crystal & method & remark & result \\
\hline
one Sn atom on free-standing monolayer h-BN with a six-atom hole (one ring) & RPBE on r²SCAN+rVV10 geometries & not checked against measurements; leaving the opening costs more & permeation barrier across the sheet, referenced to the landing site 0.06 eV \\
one Al atom on free-standing nanoporous graphene with a H-terminated one-ring pore (6 C atoms removed, 6 rim atoms each bonded to one H) & rev-vdW-DF2 on r²SCAN+rVV10 geometries & not checked against measurements & permeation barrier across the sheet, referenced to the landing site 1.69 eV \\
one Mg adatom on Stone-Wales-defective free-standing graphene & r²SCAN+rVV10 & not checked against measurements & permeation barrier across the sheet, referenced to the landing site 4.91 eV \\
one Cu adatom on free-standing monolayer 1H-MoS2 with one Mo replaced by Nb & r²SCAN+rVV10 & not checked against measurements & permeation barrier across the sheet, referenced to the landing site 4.81 eV \\
one Re atom on a free-standing octahedral (1T) PtSe2 monolayer missing one Se atom from its upper face & r²SCAN+rVV10 & not checked against measurements; from below, a trap on the path costs more to leave & permeation barrier through the sheet from the upper side, relative to the adsorption site where the atom lands 1.97 eV; activation energy for passing through the sheet from below, starting from the landing site 1.25 eV \\
one chromium atom on an unsupported, defect-free monolayer of 1H-MoS2 & RPBE on r²SCAN+rVV10 geometries & not checked against measurements; assumes that the spin changes freely & permeation barrier across the sheet, referenced to the landing site 2.63 eV \\
single Y adatom on a free-standing pristine 1T-PtSe2 monolayer & rev-vdW-DF2 on r²SCAN+rVV10 geometries & not checked against measurements; may not be converged; a trap on the path costs more to leave & permeation barrier across the sheet, referenced to the landing site 0.54 eV \\
one Sn atom on a free-standing 1H-MoSe2 monolayer with a top-bottom Se vacancy pair at the closest possible separation & rev-vdW-DF2 on r²SCAN+rVV10 geometries & not checked against measurements & permeation barrier across the sheet, referenced to the landing site 2.55 eV \\
one W atom on a free-standing 1H-TaS2 monolayer with a top-bottom S vacancy pair at the closest possible separation & r²SCAN+rVV10 on rev-vdW-DF2 geometries & not checked against measurements; noisy, as this method makes the sheet falsely magnetic & permeation barrier across the sheet, referenced to the landing site 2.58 eV \\
one vanadium atom on an unsupported 1H-WS2 monolayer with two neighbouring sulfur vacancies on the upper side & rev-vdW-DF2 on r²SCAN+rVV10 geometries & not checked against measurements & permeation barrier through the sheet from the upper side, relative to the adsorption site where the atom lands 2.95 eV; activation energy for passing through the sheet from below, starting from the landing site 1.03 eV \\
Zn/1H-MoS2 free-standing monolayer with a four-S vacancy cluster made of two adjacent empty columns (one Zn atom) & HSE06+rVV10 on r²SCAN+rVV10 geometries & not checked against measurements & permeation barrier across the sheet, referenced to the landing site 1.81 eV \\
one Ta atom on a free-standing octahedral (1T) TiS2 monolayer missing one S atom from its upper face & rev-vdW-DF2 on r²SCAN+rVV10 geometries & not checked against measurements; the atom pulls one of the sheet's from its place; a trap on the path costs more to leave; from below, a trap on the path costs more to leave; assumes that the spin changes freely & permeation barrier through the sheet from the upper side, relative to the adsorption site where the atom lands 1.35 eV; activation energy for passing through the sheet from below, starting from the landing site 1.03 eV \\
single Na atom on freestanding monolayer h-BN with one B vacancy & HSE06+rVV10 on r²SCAN+rVV10 geometries & not checked against measurements; leaving the opening costs more & permeation barrier across the sheet, referenced to the landing site 3.31 eV \\
Co adatom on a free-standing 1T-SnS2 monolayer with a nearest-neighbour S divacancy across the layer, one vacancy in the top and one in the bottom face & rev-vdW-DF2 on r²SCAN+rVV10 geometries & not checked against measurements & permeation barrier across the sheet, referenced to the landing site 1.79 eV \\
one Hf atom on free-standing monolayer 1H-MoS2 with two neighbouring empty S columns & rev-vdW-DF2 on r²SCAN+rVV10 geometries & not checked against measurements; a trap on the path costs more to leave; leaving the opening costs more & permeation barrier across the sheet, referenced to the landing site 2.43 eV \\
one vanadium atom on an unsupported, defect-free monolayer of 1H-TaS2 & r²SCAN+rVV10 on rev-vdW-DF2 geometries & not checked against measurements; noisy, as this method makes the sheet falsely magnetic & permeation barrier across the sheet, referenced to the landing site 3.23 eV \\
one Ru atom on free-standing pristine monolayer GaSe & HSE06+rVV10 on r²SCAN+rVV10 geometries & not checked against measurements; a trap on the path costs more to leave & permeation barrier across the sheet, referenced to the landing site 0.09 eV \\
single Mg adatom on a free-standing pristine 1T-ZrS2 monolayer & HSE06+rVV10 on r²SCAN+rVV10 geometries & not checked against measurements; may not be converged & permeation barrier across the sheet, referenced to the landing site 3.58 eV \\
Mn single atom on pristine 2D hexagonal bilayer SiO2, free-standing & r²SCAN+rVV10 & not checked against measurements & permeation barrier across the sheet, referenced to the landing site 0.92 eV \\
one platinum atom on an unsupported, defect-free monolayer of 1H-WSe2 & HSE06+rVV10 on r²SCAN+rVV10 geometries & not checked against measurements & permeation barrier across the sheet, referenced to the landing site 2.43 eV \\
one In atom on free-standing monolayer 1T-HfS2 with one S vacancy in the upper face & RPBE on r²SCAN+rVV10 geometries & not checked against measurements & permeation barrier through the sheet from the upper side, relative to the adsorption site where the atom lands 3.80 eV; activation energy for passing through the sheet from below, starting from the landing site 3.58 eV \\
Li adatom on a free-standing 1T-PtSe2 monolayer with a nearest-neighbour Se divacancy across the layer, one vacancy in the top and one in the bottom face & RPBE on r²SCAN+rVV10 geometries & not checked against measurements; may not be converged & permeation barrier across the sheet, referenced to the landing site 0.99 eV \\
Sn adatom on a free-standing 1T-PtSe2 monolayer with a nearest-neighbour Se divacancy across the layer, one vacancy in the top and one in the bottom face & HSE06+rVV10 on r²SCAN+rVV10 geometries & not checked against measurements; leaving the opening costs more & permeation barrier across the sheet, referenced to the landing site 1.25 eV \\
one Ir atom on free-standing pristine graphene sheet under 4% biaxial tension & r²SCAN+rVV10 & not checked against measurements & permeation barrier across the sheet, referenced to the landing site 4.76 eV \\
one Hf atom on free-standing graphene with a trivacancy & rev-vdW-DF2 on r²SCAN+rVV10 geometries & not checked against measurements; leaving the opening costs more & permeation barrier across the sheet, referenced to the landing site 0.07 eV \\
one Ag atom on free-standing graphene with a single C vacancy under 2% biaxial tensile strain & HSE06+rVV10 on r²SCAN+rVV10 geometries & not checked against measurements & permeation barrier across the sheet, referenced to the landing site 2.39 eV \\
one In atom on suspended single-layer 1H-TaS2 with one O substituting for S on the upper side & rev-vdW-DF2 & not checked against measurements & permeation barrier through the sheet from the upper side, relative to the adsorption site where the atom lands 5.22 eV; activation energy for passing through the sheet from below, starting from the landing site 5.15 eV \\
one rhenium atom on an unsupported 1H-MoS2 monolayer with two neighbouring sulfur vacancies on the upper side & RPBE on r²SCAN+rVV10 geometries & not checked against measurements; a trap on the path costs more to leave; from below, a trap on the path costs more to leave & permeation barrier through the sheet from the upper side, relative to the adsorption site where the atom lands 3.13 eV; activation energy for passing through the sheet from below, starting from the landing site 0.02 eV \\
single Ru adatom on a free-standing pristine 1T-PtS2 monolayer & r²SCAN+rVV10 & not checked against measurements; may not be converged; a trap on the path costs more to leave; assumes that the spin changes freely & permeation barrier across the sheet, referenced to the landing site 1.45 eV \\
one Pd atom on free-standing pristine monolayer 1T-HfSe2 & rev-vdW-DF2 on r²SCAN+rVV10 geometries & not checked against measurements; may not be converged & permeation barrier across the sheet, referenced to the landing site 1.73 eV \\
single Pd atom on free-standing ML h-BN with an N-rich 5-7 tilt grain boundary (N-N bonds, misorientation 21.8°) & r²SCAN+rVV10 & not checked against measurements & permeation barrier through the sheet from the upper side, relative to the adsorption site where the atom lands 3.11 eV; activation energy for passing through the sheet from below, starting from the landing site 3.10 eV \\
single Au adatom on free-standing pristine monolayer 1H-MoS2 under 2% biaxial tensile strain & r²SCAN+rVV10 & not checked against measurements & permeation barrier across the sheet, referenced to the landing site 4.51 eV \\